According to DFT-r2SCAN, ordered ZnAl1.5Ga0.5Te4 (C2) has a density of 4.984 g/cm³, a mean distance to the nearest neighbour of 2.640 Å, a lattice constant a of 8.536 Å, a lattice constant b of 11.90 Å, a lattice constant c of 8.542 Å and a β of the conventional cell of 90.02 °. At the DFT-r2SCAN level, Fe4CoIn2 (R-3m) (-0.75% strain applied along the [0001] axis) shows a density of states within about 0.2 eV of the Fermi level of 0.575 states/eV per atom, a spin polarisation near the Fermi level of -40.32 % and a largest spin moment on one atom of 2.716 μB. According to WC, MnCu2Ga (Fm-3m) (started as I4/mmm) has a net moment of 0.89 μB per atom. According to DFT-PBEsol, B20 manganese monogermanide has a volume of 12.8 Å³ per atom.